Simulation summary

According to HSE06, interstitial K in B-Ta2O5 (C2/c) (remark: a lower state may be missing; the carriers may be the host's own; a further charge may be stable; this method missed its lab check) has a maximum stable charge state of 1 e and a lowest stable charge state q of 0.00 e.

At the HSE06 level, vanadium on Pt's site in free-standing monolayer 1T-PtSe2 shows a highest stable charge state of 0.00 e and a minimum stable defect charge q_min of -1 e.

At the HSE06 level, As on C's site in B4C (Cm) (on the 2a site with 6 B neighbours at a mean 1.74 Å) (remark: this method missed its lab check) shows a maximum stable charge state of 1 e and a lowest stable charge state q of -1 e.

At the HSE06 level, interstitial B in β-Si3N4 (P63/m) (remark: a lower state may be missing; this method missed its lab check) shows a maximum stable charge state of 3 e and a lowest stable charge state q of -3 e.

According to DD-RSH-CAM, the point defect Mg_Ge in ordered Ge0.25Si0.75 (P-4m2, No. 115) (ordered alloy) (remark: this method missed its lab check) has a maximum stable charge state of 0.00 e.

According to DD-RSH-CAM, the point defect Gd_Si in Si2CN4 (Aea2, No. 41) (remark: the carriers may be the host's own; a charge may not be stable; a further charge may be stable; this method missed its lab check) has a maximum stable charge state of 3 e.

At the r2SCAN with HSE06 band edges level, the point defect S_O in polar orthorhombic HfO2 (Pca2_1, No. 29) (Wyckoff 4a site, coordinated by 3 Hf and 1 O, mean neighbour distance 2.21 Å) (remark: a further charge may be stable) shows a maximum stable charge state of 4 e and a lowest stable charge state q of 0.00 e.

At the r2SCAN with HSE06 band edges level, the point defect Pt_Zr in monoclinic ZrO2 (P2_1/c, No. 14) (remark: the carriers may be the host's own; a charge may not be stable) shows a maximum stable charge state of 2 e.

According to HSE06, S on Sn's site in free-standing monolayer SnS (puckered) has a highest stable charge state of 2 e and a minimum stable defect charge q_min of -2 e.

According to HSE06, the point defect Cr_Zn in ZnO (remark: a further charge may be stable; this method missed its lab check) has a maximum stable charge state of 2 e and a lowest stable charge state q of 0.00 e.

According to HSE06, the point defect Ar_i in diamond (C) (remark: the carriers may be the host's own; a lower state may be missing; this method missed its lab check) has a maximum stable charge state of 2 e and a lowest stable charge state q of 0.00 e.

At the HSE06 level, the point defect Si_Ga in GaP (remark: this method missed its lab check) shows a maximum stable charge state of 1 e and a lowest stable charge state q of 0.00 e.